Computed values

tetragonal intermetallic NbPd$_{5}$Al [P4/mmm], Cu$_\text{Pd}$ center (11-fold site), 1 in 20
functional: DFT-PBEsol
ΔE$_{sub}$: 1.39 eV

orthorhombic tantalum ruthenium phosphide TaRuP [Pnma], V$_\text{Ta}^{0}$ center, 24-atom cell, from the pure elements
functional: DFT (r2SCAN)
formation energy: 2.30 eV